DFT results

- PuIr2 (Fd-3m), Ca substituting for Pu, 1 in 8: DFT-LDA density of states within about 0.4 eV of the Fermi level 2.009 states/eV per atom, spin polarisation near the Fermi level 69.61 %, net spin moment of the cell 32.76 μB, largest spin moment on one atom 4.670 μB
- BaGa4Pd3 (P4/mmm): HISS density of states within about 0.4 eV of the Fermi level 0.341 states/eV per atom
- CaPd4Ga6 (P-6m2), Al substituting for Ga (11-fold site), 8.33% Al: r2SCAN meta-GGA density of states within about 0.4 eV of the Fermi level 0.328 states/eV per atom
- PPd4Si (Fddd), Ge substitutional on Si, site fraction 1/4: BEEF-vdW density of states within about 0.4 eV of the Fermi level 0.579 states/eV per atom
- CaIn9La2 (P4/mmm), neutral vacant In site (site 4 of 4), cell size N_atoms = 24: HSE06 hybrid DFT density of states within about 0.4 eV of the Fermi level 0.437 states/eV per atom
- ordered Hf1.5Zr1.5PAs (Cm): MS0 density of states within about 0.4 eV of the Fermi level 0.549 states/eV per atom
- NiAs-type SnCu (P63/mmc), In substituting for Sn, 12.5% In: DFT (PBEsol) density of states within about 0.4 eV of the Fermi level 0.341 states/eV per atom
- MgCu2Zn4 (I4/mmm), Ga substituting for Mg, 1 in 4: r2SCAN+rVV10 density of states within about 0.4 eV of the Fermi level 0.295 states/eV per atom
- S8Sn2TaTi (P2/m): r2SCAN+D3(BJ) (remark: doubtful) density of states within about 0.4 eV of the Fermi level 0.251 states/eV per atom
- Li2PdSb (F-43m), neutral vacant Li site (next to 4 Li and 4 Pd), cell size N_atoms = 32: r2SCAN+SOC density of states within about 0.4 eV of the Fermi level 0.330 states/eV per atom
- Rh3Sn2Y (P6mm), Bi substitutional on Sn, site fraction 1/12: DFT (PBEsol) density of states within about 0.4 eV of the Fermi level 0.329 states/eV per atom
- SrMgSc2Au4 (R-3m), W substituting for Sc, 1 in 8: r2SCAN meta-GGA density of states within about 0.4 eV of the Fermi level 0.577 states/eV per atom
- Ba5Ca (P4/mmm): rev-vdW-DF2 density of states within about 0.4 eV of the Fermi level 1.371 states/eV per atom
- AuInRh2 (P4/mmm): r2SCAN meta-GGA density of states within about 0.4 eV of the Fermi level 0.829 states/eV per atom
- Sb2SiZr6 (P31m): SCAN+rVV10 density of states within about 0.4 eV of the Fermi level 0.583 states/eV per atom
- CaInNSr2 (P4/mmm), Ba substitutional on Sr, site fraction 1/12: r2SCAN meta-GGA density of states within about 0.4 eV of the Fermi level 0.806 states/eV per atom